First-principles data

According to r2SCAN, GaRuO4 [#13] has a magnetic moment per atom of 0.00 μB per atom. At the r²SCAN+rVV10 level, BiScTe3 [#186] shows a volume of 32.6 A^3/atom. At the r²SCAN+U level, Fe7(BF4)F20 [#1] shows a highest magnetic moment on any atom of 4.08 Bohr magnetons, a magnetisation μ0M of 0.14 T and a min(E_non-FM) − EFM of -125 meV per magnetic atom. According to r²SCAN+rVV10, Ga3S4 [#13] has a formation energy of -0.77 eV/atom. According to r²SCAN+rVV10, C13Sb2H2Br6 [P-1] has a density of 3.65 g/cm^3, an energy above the lowest-energy combination of other phases of 42 meV per atom and a cohesive energy (E_coh) of 5.41 eV/atom. According to r2SCAN, phosphorus(V) oxide [#43] has a compression modulus of 43 GPa. Experiment gives P2O5 (amorphous) a bulk modulus of 24.8 GPa (293 K). At the r2SCAN level, Ba3Sr4Hf6V2Sb2O17 [#139] shows a computed electronic band gap of 0.00 eV. According to HSE06, Mn2O2(BO3) [#63] (remark: the magnetic order is undecided) has a highest magnetic moment on any atom of 3.08 Bohr magnetons, a magnetisation μ0M of 1.05 T and a min(E_non-FM) − EFM of 10 meV per magnetic atom.